Calculated properties

| crystal | case | functional | remark | trap level Et(+1/0) above EV of monoclinic HfO2 [eV] |
|---|---|---|---|---|
| Sc on Hf's site near the interface of monoclinic HfO2(001) on amorphous SiO2 | distance from interface 2 into m-HfO2: 1.1 Å, site bonded to 7 oxygen atoms | TASK | one site in one model; a metastable level in HSE06; involves a charge at which the stack's own anions bond to each other; the same calculation in HSE06 missed its lab check | 0.23 |